Computed values

Formula; System; Functional; Remark; IP [eV]
BiAsN2F2; atomically thin sheet; PBE+D3; -; 5.9
antimony telluride; atomically thin sheet; optB88-vdW; -; 4.4
tungsten ditelluride; atomically thin sheet, in-plane uniaxial ε = -0.8%, ⊥ shortest lattice translation; HSE06@PBE; doubtful: the step to a band edge, which was taken from another method's bands, may not hold here; 4.8
ScSbTe3; sheet; r2SCAN; doubtful; 4.7